| Compound | Symmetry | System | Functional | Remark | Formation energy [eV] |
|---|---|---|---|---|---|
| InGa3N4 | Pmm2 | neutral Ga vacancy (site 1 of 2), 32-atom cell, from the pure elements | MACE-MPA-0 (machine-learned potential) | - | 6.11 |
| Ga1 N8 Sc1 Y6 | #166 | neutral Li_i, 48-atom cell, chemical potentials of the pure elements | r2SCAN+D3(BJ)-ATM | - | 1.44 |
| Au5 Mg2 Pd5 | #12 | neutral Mg_Pd (next to 6 Au, 2 Mg and 4 Pd), 36-atom cell, chemical potentials of the pure elements | r2SCAN+rVV10 | doubtful | -1.01 |
| Au1 Ga1 Zr1 | #156 | neutral V_Ga, 54-atom cell, chemical potentials of the pure elements | r2SCAN | doubtful | 2.58 |
| Ga1 Ni2 Ti2 | #127 | neutral V_Ni, 30-atom cell, chemical potentials of the pure elements | rMS-RPBEl | doubtful: it includes the strain energy of another functional's geometry | 1.00 |
| Ge2 Pd1 Zr2 | #127 | neutral Ge_Pd, 30-atom cell, chemical potentials of the pure elements | MACE-MPA-0 (machine-learned potential) | - | 1.18 |
| As5 Ga5 In1 P1 | #6 | neutral F_i, 24-atom cell, chemical potentials of the pure elements | PBEsol | - | -1.79 |
| BaFe2C2 | I4/mmm | neutral Ba vacancy, 25-atom cell, from the pure elements | r2SCAN | doubtful: it includes the strain energy of another functional's geometry | 1.27 |
| La2Pt3InGe4 | P-4m2 | neutral Ge-on-Pt antisite (5-fold site), 30-atom cell, from the pure elements | PET-OMAD-S (machine-learned potential) | - | 1.83 |
| N8 Ti1 Zr7 | #123 | neutral H_i, 32-atom cell, chemical potentials of the pure elements | LDA | doubtful: it includes the strain energy of another functional's geometry | 1.11 |
| Al2 Co1 Hf1 | #123 | neutral B_i, 32-atom cell, chemical potentials of the pure elements | r2SCAN | - | 0.47 |
| Sr3NbTi2O9 | P-3m1 | neutral O vacancy (next to 2 Ti), 30-atom cell, from the pure elements | PBEsol | - | 6.10 |
| Ge1 Si2 Ti6 | #157 | neutral V_Ge, 54-atom cell, chemical potentials of the pure elements | r2SCAN | - | 2.77 |
| Hf1 Nb1 Pt1 S6 | #156 | neutral Pt_i, 36-atom cell, chemical potentials of the pure elements | r2SCAN+D3(BJ) | - | 0.70 |
| Au1 Bi3 Cu5 Sn3 | #156 | neutral Au_Sn (site 2 of 3), 36-atom cell, chemical potentials of the pure elements | r2SCAN | - | 0.32 |
| Al9 Co1 Mo2 | #1 | neutral Al_Mo (next to 9 Al and 3 Co), 36-atom cell, chemical potentials of the pure elements | BEEF-vdW | doubtful: it includes the strain energy of another functional's geometry | 0.04 |